{"compound": "[Sc(H2PO4)2(H2O)4]+ (solvent: water)", "system": "octahedral, singlet, ligand bound by 2 phosphoryl O, protonated at phosphoryl O ×4; ligand, in any protonation state: phosphate", "method": "ωB97M-V/SMD//B3LYP-D4 with no outer waters", "lowest Sc–O(P) Wiberg bond order": 0.56, "greatest Sc–phosphoryl O bond order (Wiberg) to the ligand": 0.59, "minimum Sc–water Wiberg bond order": 0.33, "Sc–H₂O Wiberg bond order (highest value)": 0.38}